{"formula": "Mg2GeSiO6", "sg": "P21/c", "case": "neutral Ge vacancy defect, simulation box of 40 atoms", "xc": "PBEsol+SOC", "total spin moment ms of the cell [μB]": 4, "maximum atom-resolved spin moment [μB]": 0.446, "largest magnitude of the atomic orbital moment μL [μB]": 0.003}
{"formula": "ramsdellite titanium dioxide", "case": "Au replacing Ti, 1 of 8 replaced", "xc": "LDA", "total spin moment ms of the cell [μB]": 0.995, "maximum atom-resolved spin moment [μB]": 0.348}
{"formula": "SrAsH", "sg": "P21/m", "case": "Si replacing As, 1 of 16 replaced", "xc": "BEEF-vdW", "remark": "doubtful", "total spin moment ms of the cell [μB]": 0.497, "maximum atom-resolved spin moment [μB]": 0.104}
{"formula": "Y2ZrO5", "sg": "C2/c", "case": "neutral Y vacancy, 32-atom cell", "xc": "AM05", "total spin moment ms of the cell [μB]": 3, "maximum atom-resolved spin moment [μB]": 0.883}
{"formula": "NaSr2LaS4", "sg": "P2/m", "case": "neutral Sr vacancy defect (site 2 of 2), simulation box of 32 atoms", "xc": "HLE16", "total spin moment ms of the cell [μB]": 2.001, "maximum atom-resolved spin moment [μB]": 0.324}
{"formula": "RbAlS2", "sg": "Ama2", "case": "I substituting for S (5-fold site), 1 in 16", "xc": "LDA", "total spin moment ms of the cell [μB]": 1.002, "maximum atom-resolved spin moment [μB]": 0.111}
{"formula": "melilite-type Sr2CuSi2O7", "case": "Bi replacing Cu, 1 of 4 replaced", "xc": "r²SCAN", "total spin moment ms of the cell [μB]": 2, "maximum atom-resolved spin moment [μB]": 0.660}
{"formula": "BaMnPtO6", "sg": "P312", "case": "neutral H at an interstitial site, simulation box of 27 atoms", "xc": "PBEsol+U", "total spin moment ms of the cell [μB]": 4.001, "maximum atom-resolved spin moment [μB]": 2.943}
{"formula": "Zr3GeO8", "sg": "I-42m", "case": "Ga substituting for Zr (4-fold site), 1 in 12", "xc": "AM05+U", "remark": "doubtful", "total spin moment ms of the cell [μB]": 0.885, "maximum atom-resolved spin moment [μB]": 0.075}
{"formula": "Sn2Si5", "sg": "C2/m", "case": "Bi substituting for Si (site 2 of 5), 1 in 30", "xc": "HSE06", "remark": "doubtful", "total spin moment ms of the cell [μB]": 1}
{"formula": "Ag2NiO2", "sg": "R-3m", "case": "N replacing O, with 7.14% nitrogen", "xc": "HSE06", "remark": "doubtful", "total spin moment ms of the cell [μB]": 4.814}
{"formula": "KLaTi2O6", "sg": "P4/mmm", "case": "N replacing O (site 2 of 3), with 16.7% nitrogen", "xc": "LAK", "total spin moment ms of the cell [μB]": 1, "maximum atom-resolved spin moment [μB]": 0.577}
{"formula": "titanium monosulfide", "sg": "I41md", "case": "Bi replacing Ti, 1 of 18 replaced", "xc": "r²SCAN", "remark": "doubtful: the moment doesn't fit the electron count, so bands are partly filled on this k-mesh", "total spin moment ms of the cell [μB]": 0.885, "maximum atom-resolved spin moment [μB]": 0.225}
{"formula": "Ag4TiSe4", "sg": "I-4", "case": "I substituting for Se, 1 in 20", "xc": "PBEsol", "remark": "doubtful: the moment doesn't fit the electron count, so bands are partly filled on this k-mesh", "total spin moment ms of the cell [μB]": 0.700, "maximum atom-resolved spin moment [μB]": 0.359}
{"formula": "Sr4IrO6", "sg": "R-3c", "case": "H replacing O, 1 of 24 replaced", "xc": "LDA", "total spin moment ms of the cell [μB]": 3, "maximum atom-resolved spin moment [μB]": 0.506}
{"formula": "Ba4SeTe3", "sg": "Pmmm", "case": "Sb substituting for Te (site 2 of 2), 1 in 12", "xc": "TM", "total spin moment ms of the cell [μB]": 1, "maximum atom-resolved spin moment [μB]": 0.269}
{"formula": "Sr2Fe2OS2F2", "sg": "I4/mmm", "case": "neutral O vacancy, 36-atom cell", "xc": "PBEsol", "remark": "doubtful", "total spin moment ms of the cell [μB]": 27.49}
{"formula": "scheelite-type CaMoO4", "sg": "I41/a", "case": "Ti substituting for Mo, 1 in 8", "xc": "PBEsol", "total spin moment ms of the cell [μB]": 2, "maximum atom-resolved spin moment [μB]": 0.339}
{"formula": "TlCrF6", "sg": "R-3", "case": "neutral Cr-on-Tl antisite, 32-atom cell", "xc": "LDA", "total spin moment ms of the cell [μB]": 15, "maximum atom-resolved spin moment [μB]": 2.777}
{"formula": "Cd3S2Te", "sg": "P3m1", "case": "neutral Cd-on-Te antisite, 24-atom cell", "xc": "r²SCAN", "remark": "doubtful", "total spin moment ms of the cell [μB]": 0.000}
{"formula": "Sn3SeTe2", "sg": "P-3m1", "case": "Cl replacing Se, 1 of 4 replaced", "xc": "r²SCAN+rVV10", "remark": "doubtful: the moment doesn't fit the electron count, so bands are partly filled on this k-mesh", "total spin moment ms of the cell [μB]": 0.554, "maximum atom-resolved spin moment [μB]": 0.026}
{"formula": "BaZnS2O8", "sg": "P-3", "case": "neutral S vacancy defect, simulation box of 36 atoms", "xc": "r²SCAN", "total spin moment ms of the cell [μB]": 6, "maximum atom-resolved spin moment [μB]": 1.410}
{"formula": "Ba4Au2AsP", "sg": "P2/m", "case": "neutral Cu at an interstitial site, simulation box of 32 atoms", "xc": "BEEF-vdW", "remark": "doubtful", "total spin moment ms of the cell [μB]": 0.287, "maximum atom-resolved spin moment [μB]": 0.004}
{"formula": "VIn2AlO6", "sg": "R3", "case": "neutral vanadium-on-In antisite (site 2 of 2), simulation box of 40 atoms", "xc": "r²SCAN", "total spin moment ms of the cell [μB]": 10, "maximum atom-resolved spin moment [μB]": 1.666}